First-principles data

Task: estimate the r²SCAN+rVV10 result for H2Ca2O3 in P-3m1, #164 (uniaxial ε_[11-20] = +1.6%, ε⊥ = 0).
Answer: average nearest-neighbor distance ⟨dNN⟩ 1.565 Å, shortest bond length from Ca to its first coordination sphere 2.336 Å and longest Ca bond length in the first coordination shell 2.452 Å

Q: What does hybrid DFT (HSE06) give for Sr2Ca2SbBiSe in I4mm, #107 (constrained to the Ba2Ca2SbBiSe lattice)?
A: The average nearest-neighbor distance ⟨dNN⟩ is 3.074 Å and the average Sr-site bond length (first coordination sphere) is 3.829 Å.